{"formula": "Bi3SbTe6", "sg": "Cm", "xc": "PBE+D3(BJ)", "lattice constant a [Å]": 20.24, "lattice constant b [Å]": 4.348, "lattice constant c [Å]": 7.540, "density [g/cm³]": 7.637, "mean distance to the nearest neighbour [Å]": 3.064, "β of the conventional cell [°]": 97.09}
{"formula": "In4AsP3", "sg": "P-43m", "xc": "DFT (PBEsol)", "lattice constant a [Å]": 5.930, "density [g/cm³]": 4.994, "mean distance to the nearest neighbour [Å]": 2.561, "mean distance from P to its 4 nearest neighbours [Å]": 2.554}
{"formula": "Cu4InGa3O8", "sg": "P2/m", "xc": "r2SCAN meta-GGA", "lattice constant a [Å]": 5.305, "lattice constant b [Å]": 3.044, "lattice constant c [Å]": 11.47}
{"formula": "PtPd3Ge2Si2", "sg": "Pm", "case": "tin replacing germanium (Sn_Ge) (site 1 of 2), x_Sn = 12.5%", "xc": "r2SCAN meta-GGA", "lattice constant a [Å]": 5.718, "lattice constant b [Å]": 3.577, "lattice constant c [Å]": 6.185, "mean distance from the doped site to its 8 nearest neighbours [Å]": 2.736, "change in volume per atom [%]": 1.534}
{"formula": "Nb2CS2", "case": "2D form", "xc": "DFT (PBEsol)", "lattice constant a [Å]": 3.240, "height between the outermost atoms [Å]": 5.642}
{"formula": "B8N7P", "sg": "Pm", "xc": "DFT (PBEsol)", "lattice constant a [Å]": 4.591, "lattice constant b [Å]": 2.634, "lattice constant c [Å]": 8.794, "β of the conventional cell [°]": 100.1}
{"formula": "CuPt-ordered InGaP2", "sg": "R3m", "case": "zinc replacing indium (Zn_In), 1 in every 7 substituted", "xc": "DFT (PBEsol)", "lattice constant a [Å]": 3.958, "lattice constant c [Å]": 19.64, "mean distance from the doped site to its 4 nearest neighbours [Å]": 2.336, "change in volume per atom [%]": -2.206}
{"formula": "HfSnSe4", "sg": "P-3m1", "xc": "r²SCAN+D3(BJ)", "lattice constant a [Å]": 3.785, "lattice constant c [Å]": 24.89}
{"formula": "AuAlS2", "sg": "P6_3/mmc", "case": "cadmium replacing gold (Cd_Au), x_Cd = 12.5%", "xc": "DFT (PBE)", "lattice constant a [Å]": 3.579, "lattice constant c [Å]": 14.40, "mean distance from the doped site to its 2 nearest neighbours [Å]": 2.551, "change in volume per atom [%]": 0.626}
{"formula": "Fe2CoMn2", "sg": "I4mm", "case": "palladium replacing manganese (Pd_Mn) (8-fold site), 1 in every 10 substituted", "xc": "DFT (PBEsol)", "lattice constant a [Å]": 2.772, "lattice constant c [Å]": 14.32, "mean distance from the doped site to its 8 nearest neighbours [Å]": 2.525, "change in volume per atom [%]": 0.868}
{"formula": "Pb3Si5", "sg": "Pmm2", "xc": "r2SCAN meta-GGA", "lattice constant a [Å]": 4.031, "lattice constant b [Å]": 4.242, "lattice constant c [Å]": 12.56}
{"formula": "TaNbBi2", "sg": "Imm2", "xc": "DFT (PBE)", "lattice constant a [Å]": 3.802, "lattice constant b [Å]": 3.879, "lattice constant c [Å]": 12.59, "density [g/cm³]": 12.38, "mean distance to the nearest neighbour [Å]": 2.883, "shortest distance between two atoms [Å]": 2.882}